DFT results

HSE06 hybrid DFT run on rhombohedral LaNa3Cl6 (11-20) surface (space group R-3), d_slab = 7.0 Å finished: E_surf = 0.1 J/m²
HSE03 run on filled β-Mn-type Pd2Mo3N finished: computed bandgap energy = 0.0 eV
DFT (PBEsol) run on monoclinic CdMgSe2 (space group Cm) finished: ΔEf = -0.9 eV per atom
TM run on trigonal Zr2HfC3 (10-10) surface (space group P-3m1), d_slab = 5.7 Å finished: computed bandgap energy = 0.0 eV
r2SCAN meta-GGA run on tetragonal AgMgBa (space group P4/nmm) finished: DOS near EF (about ±0.4 eV) = 0.719 states/eV per atom
PBEsol+SOC run on Cr2Mn, (0001) film, about 12 Å thick ({111} on the underlying cubic axes), with Mo for the outermost Cr finished: computed bandgap energy = 0.0 eV
DFT-LDA run on Pt2Cu3Al4 (space group P2/m), Pd substituting for Cu (next to 5 Al, 2 Cu and 3 Pt), 1 in 12 (remark: doubtful: it includes the strain energy of another functional's geometry) finished: ΔE_sub = -1.2 eV
DFT (PBEsol) run on rhombohedral LaCsTe2 (11-20) surface (space group R3m), d_slab = 7.0 Å finished: E_surf = 0.5 J/m²